Within r²SCAN, a Ni4Nb2O9(101) slab in Pbcn is found to have a surface energy of 1.34 J/m2.

The (10-12) surface of Mg2ZnP2 in P3m1 was studied in r²SCAN+rVV10, where its surface energy equals 0.88 J/m2.